Formula	Space group	Functional	Result
Ca2FeWO6	P-1	r²SCAN+U shifted to the HSE06 gap	calculated absorption onset relative to the band gap 0.22 eV; direct absorption edge (α = 10 μm⁻¹) 2.65 eV; α_dir(589 nm) 0.28 per μm; theoretical maximum power conversion efficiency of a 0.5 μm thick solar cell from direct absorption 16.1 %
La4CoNi3	Pmm2	r2SCAN meta-GGA	elastic stiffness constant C44 25.3 GPa; elastic stiffness constant C55 12.8 GPa; elastic stiffness constant C66 14.1 GPa
ScNpMoO6	P4_2nm	r²SCAN shifted to the HSE06 gap	index of refraction at 589 nm for light polarized perpendicular to the c-axis 3.34; c-axis refractive index at 589 nm 3.48
Mn	P6_3/mmc	r2SCAN meta-GGA	magnetic moment per atom 0.46 Bohr magnetons per atom
BaPd3O4	Pm-3n	r2SCAN meta-GGA	reflectivity (450 nm) 37 %; reflectivity (550 nm) 33 %; reflectivity (633 nm) 32 %; reflectivity (650 nm) 34 %
LaYMn4Ge4	P4/mmm	r2SCAN meta-GGA	log-log slope of magnetic moment versus volume 0.61; bulk modulus (K) 81.3 GPa
Ba3Ga3N5	C2/c	HSE06 hybrid DFT	calculated direct band gap 2.60 eV; calculated band gap including spin-orbit coupling 2.55 eV
CdC2O4	P21/c	r2SCAN meta-GGA	elastic stiffness constant C46 -11.8 GPa